First-principles data

Formula & System & Method & Remark & Result \\
\hline
bare TiN(100) & ordered monolayer of the phosphonic acid C8H19O3P (R-PO(OH)2 → RPO3H* + ½ H2, R = octyl), 3.74 molecules per nm², 1 per cell & rev-vdW-DF2 & - & number of tail bonds in the gauche conformation 0 per cell; average number of bonds to the surface 2 per molecule; mean d(O_mol–Ti_surf) 2.07 Å \\
clean monoclinic HfO$_2$($\bar{1}$11) & ordered monolayer of the thiol C11H24S (R-SH → RS* + H*, R = undecyl, H* on a surface anion), 4.58 molecules/nm², 2 per cell & rev-vdW-DF2 & protons moved, so the layer isn't quite the equation's product & number of tail bonds in the gauche conformation 0 per cell; average number of bonds to the surface 1 per molecule; mean d(S_mol–Hf_surf) 2.75 Å \\
bare W(110) & ordered monolayer of the carboxylic acid C19H38O2 (R-COOH → RCOO* + ½ H2, R = octadecyl), 3.54 molecules per nm², 1 per cell & rev-vdW-DF2 & a carboxylate has bent over, and binds through its carbon too & number of tail bonds in the gauche conformation 0 per cell; average number of bonds to the surface 6 per molecule; mean d(O_mol–W_surf) 2.19 Å; mean d(C_mol–W_surf) 2.46 Å \\
uncoated Cu$_2$O(111) substrate & ordered monolayer of the thiol C11H22S (R-SH → RS* + H*, R = undec-10-enyl, H* on a surface anion), 4.84 molecules/nm², 3 per cell & rev-vdW-DF2 & a non-stoichiometric surface may be more stable; the molecules pull a cation off the surface, and may etch it & number of tail bonds in the gauche conformation 0 per cell; average number of bonds to the surface 2 per molecule; mean d(S_mol–Cu_surf) 2.16 Å \\
clean Co(0001) & ordered monolayer of the amine C4H11N (R-NH2 → RNH2*, R = butyl), 4.76 molecules/nm², 1 per cell & rev-vdW-DF2 & - & number of tail bonds in the gauche conformation 0 per cell; average number of bonds to the surface 1 per molecule; length of the bond between the molecule's nitrogen atom and the surface cobalt atom 2.13 Å \\
clean Ru(0001) & ordered monolayer of the phosphonic acid C4H11O3P (R-PO(OH)2 → RPO3* + H2, R = butyl), 3.17 molecules/nm², 1 per cell & rev-vdW-DF2 & - & number of tail bonds in the gauche conformation 0 per cell; average number of bonds to the surface 3 per molecule; mean d(O_mol–Ru_surf) 2.05 Å \\
clean Cu(111) & ordered monolayer of the phosphonic acid C12H24F3O3P (R-PO(OH)2 → RPO3H* + ½ H2, R = 12,12,12-trifluorododecyl), 3.04 molecules/nm², 1 per cell & rev-vdW-DF2 & - & number of tail bonds in the gauche conformation 0 per cell; average number of bonds to the surface 2 per molecule; mean d(O_mol–Cu_surf) 2.02 Å \\
clean alpha-Al$_2$O$_3$ (0001) & ordered monolayer of the thiol C8H18S (R-SH → RS* + H*, R = octyl, H* on a surface anion), 3.41 molecules/nm², 2 per cell & rev-vdW-DF2 & - & number of tail bonds in the gauche conformation 0 per cell; average number of bonds to the surface 1 per molecule; mean d(S_mol–Al_surf) 2.21 Å \\
clean Mo(110) & ordered monolayer of the phosphonic acid C4H11O3P (R-PO(OH)2 → RPO3* + H2, R = butyl), 4.77 molecules/nm², 1 per cell & rev-vdW-DF2 & - & number of tail bonds in the gauche conformation 0 per cell; average number of bonds to the surface 3 per molecule; mean d(O_mol–Mo_surf) 2.05 Å \\
bare rutile TiO2(110) & ordered monolayer of the thiol C4H10S (R-SH → RS* + H*, R = butyl, H* on a surface anion), 3.49 molecules per nm², 2 per cell & rev-vdW-DF2 & sensitive to the slab's thickness; protons moved, so the layer isn't quite the equation's product & number of tail bonds in the gauche conformation 0 per cell; average number of bonds to the surface 1 per molecule; mean d(S_mol–Ti_surf) 2.59 Å \\